Crystal & Method & Result \\
\hline
P42/mnm IrO2(101) on C2/m Al2O3(100) & r2SCAN+rVV10 & shortest distance across 1.81 Å; interface dipole 0.684 eV \\
film of body-centered cubic Nb (110) on tetragonal La$_2$Pd$_2$O$_5$ (100) & r2SCAN+rVV10 & shortest distance across 2.00 Å; interface dipole 1.37 eV \\
film of TiSi$_2$ (010) [Cmcm] on orthorhombic In$_4$Se$_3$ (100), lattice match 2 & r2SCAN+rVV10 & shortest distance across 2.56 Å; interface dipole -1.34 eV \\
C2/c Ta2O5(100) on P41212 SiO2(101) & r2SCAN+rVV10 & shortest distance across 1.62 Å \\